Computed values

Zn2Sn2S3Se in Cm was studied in HSE06, where its ΔH$_{f}$ equals -0.58 eV atom⁻¹. Ce$_{3}$SSe$_{2}$Te$_{3}$Tl$_{3}$ in Cm was studied in HSE06, where its ΔH$_{f}$ equals -1.65 eV atom⁻¹.